Calculated properties

When a threefold-coordinated C atom on a top-layer Si site (three C neighbors, one dangling bond) near the polar 4H-SiC/SiO2 interface in model 4 (0.9 Å into the 4H-SiC from interface 1, the Si face, (0001), of 4H-SiC against SiO2, total charge -1, reaction: C-H → bare C + H in a nearby bond) is calculated with DFT (r2SCAN) (remark: one path at one site in one model; the bonds that change differ from those named; the products have a lower arrangement; the same calculation in HSE06 missed its lab check), the energy of the final state relative to the neutral passivated site alone and an electron at the conduction edge of 4H-SiC is 3.68 eV.